According to WC, ordered Hf0.5Ti0.5RuO4 [P4mm] (remark: doubtful) has a directionally averaged hole effective mass (harmonic mean) of 2.558 mₑ. According to r2SCAN meta-GGA, trigonal tellurium (-1% biaxial strain in the (0001) plane) has a directionally averaged hole effective mass (harmonic mean) of 0.208 mₑ, a strain-induced change in total energy of 0.382 meV per atom and an average in-plane stress (σ_xx + σ_yy)/2 (tensile > 0) of -0.170 GPa. As measured, unstrained Te (P3121) has a hole mass of 0.19 m_e (density-of-states). At the GGA-PBE level, NaGeNO [Pca21] (+4.5% shear strain between [001] and [010]) (remark: doubtful) shows a directionally averaged hole effective mass (harmonic mean) of 2.946 mₑ. At the GGA-PBEsol level, YAlN2 [P-4m2] shows a directionally averaged hole effective mass (harmonic mean) of 1.156 mₑ, a Voigt–Reuss–Hill shear modulus of 38.05 GPa, a Hill-averaged Young's modulus of 105.1 GPa, an elastic stiffness coefficient c11 of 243.6 GPa and an elastic stiffness coefficient c12 of 68.23 GPa. According to PW91, BaPbTi2O6 [Pmm2] (+4.5% shear strain between [001] and [010]) (remark: doubtful) has a directionally averaged hole effective mass (harmonic mean) of 1.058 mₑ. According to LAK, BAl7N8 [P3m1] has a directionally averaged hole effective mass (harmonic mean) of 0.882 mₑ. At the GGA-PBEsol level, ordered ZnSe0.25Te0.75 [Pm] shows a directionally averaged hole effective mass (harmonic mean) of 0.211 mₑ, a Voigt–Reuss–Hill shear modulus of 24.46 GPa, a Hill-averaged Young's modulus of 63.68 GPa, a Poisson's ratio (Hill) of 0.301 and a longitudinal acoustic velocity (polycrystalline average) of 3.896 km/s. At the PW91 level, Li2TiWO6 [R3] shows a directionally averaged hole effective mass (harmonic mean) of 1.862 mₑ, a Voigt–Reuss–Hill shear modulus of 45.71 GPa, a Hill-averaged Young's modulus of 116.7 GPa, an elastic stiffness coefficient c11 of 220.4 GPa and an elastic stiffness coefficient c12 of 95.88 GPa. According to GGA-PBE, Li8SiGeO8 [Amm2] (-0.8% uniaxial strain along [010]) (remark: doubtful) has a directionally averaged hole effective mass (harmonic mean) of 2.977 mₑ. According to AM05, InAlO3 [R3m] (-2% biaxial strain in the (11-20) plane) (remark: doubtful) has a directionally averaged hole effective mass (harmonic mean) of 1.601 mₑ. At the PW91 level, ordered Hg0.25Zn0.75S [P3m1] (-0.75% biaxial strain in the (0001) plane) shows a directionally averaged hole effective mass (harmonic mean) of 0.411 mₑ. At the PW91 level, PbFe2TiO6 [R3] shows a directionally averaged hole effective mass (harmonic mean) of 1.946 mₑ and a max. atomic spin moment m_s of 3.750 μB. At the GGA-PBE level, BaPb2Ti3O9 [Cmmm] shows a directionally averaged hole effective mass (harmonic mean) of 0.626 mₑ. At the GGA-PBE level, calcite CaCO3 [R-3c] (+0.8% biaxial strain in the (0001) plane) shows a directionally averaged hole effective mass (harmonic mean) of 2.518 mₑ. According to r2SCAN meta-GGA, MgZnSe2 [Cm] has a directionally averaged hole effective mass (harmonic mean) of 0.456 mₑ. According to r2SCAN meta-GGA, rock-salt barium monosulfide (+1% biaxial strain in the (001) plane) has a directionally averaged hole effective mass (harmonic mean) of 0.608 mₑ. At the GFN1-xTB (tight binding) level, Ti3SiO8 [Cmmm] shows a directionally averaged hole effective mass (harmonic mean) of 0.972 mₑ. At the BLYP level, ordered HfS1.75Se0.25 [R3m] shows a directionally averaged hole effective mass (harmonic mean) of 0.561 mₑ. According to GGA-PBEsol, Cs2CO3 (dicesium carbonate) [P63/mcm] (on the lattice of Tl2CO3) has a directionally averaged hole effective mass (harmonic mean) of 1.184 mₑ. According to GGA-PBE, Ga3P2As [Imm2] has a directionally averaged hole effective mass (harmonic mean) of 0.150 mₑ. At the GGA-PBE level, Ga5P3As2 [R3m] (+2.4% biaxial strain in the (0001) plane, other dimensions held) shows a directionally averaged hole effective mass (harmonic mean) of 0.100 mₑ, a strain-induced change in total energy of 13.19 meV per atom and an average in-plane stress (σ_xx + σ_yy)/2 (tensile > 0) of 3.784 GPa. According to GGA-PBE, PbHfO3 (lead hafnium oxide) [I4/m] has a directionally averaged hole effective mass (harmonic mean) of 1.240 mₑ. According to GGA-PBE, KSrVO4 (potassium strontium orthovanadate) [Pnma] (-3% biaxial strain in the (100) plane) has a directionally averaged hole effective mass (harmonic mean) of 2.060 mₑ, a strain-induced change in total energy of 11.25 meV per atom and an average in-plane stress (σ_xx + σ_yy)/2 (tensile > 0) of -3.605 GPa. According to GGA-PBEsol, LuScAl2O6 [P4/mmm] has a directionally averaged hole effective mass (harmonic mean) of 0.674 mₑ. At the mBJ level, Sr2HfSnO6 [C2/m] (remark: doubtful) shows a directionally averaged hole effective mass (harmonic mean) of 2.323 mₑ. At the RPBE level, Ba2ZrSnO6 [Fm-3m] (remark: doubtful) shows a directionally averaged hole effective mass (harmonic mean) of 1.196 mₑ. At the GGA-PBE level, ordered Mg0.25Cd0.25Zn0.5O [Pmm2] (-3% biaxial strain in the (100) plane, other dimensions held) (remark: doubtful) shows a directionally averaged hole effective mass (harmonic mean) of 0.543 mₑ. At the DFT-LDA level, zinc-blende GaN [F-43m] (+2.25% uniaxial strain along [001], other dimensions held) shows a directionally averaged hole effective mass (harmonic mean) of 0.320 mₑ. In the lab, unstrained GaN (wurtzite, P63mc) shows a hole mass of 0.8 m_e (approximate). At the vdW-DF2 level, ordered PbS0.25Se0.75 [Pmm2] (remark: doubtful) shows a directionally averaged hole effective mass (harmonic mean) of 0.239 mₑ. According to WC, arsenopyrite iron arsenide sulfide (+4.5% shear strain between [100] and [010]) (remark: doubtful) has a directionally averaged hole effective mass (harmonic mean) of 1.665 mₑ. According to GGA-PBEsol, Ca2ScNbO6 [I4/m] (remark: doubtful) has a directionally averaged hole effective mass (harmonic mean) of 0.794 mₑ. According to DFT-LDA, ordered Cd0.5Zn0.5WO4 [P2] (remark: doubtful) has a directionally averaged hole effective mass (harmonic mean) of 1.198 mₑ.